DFT results

| compound | space group | functional | density of states within about 0.4 eV of the Fermi level [states/eV per atom] |
|---|---|---|---|
| A15 Mo3Sn | Pm-3n | LDA (VWN) | 0.592 |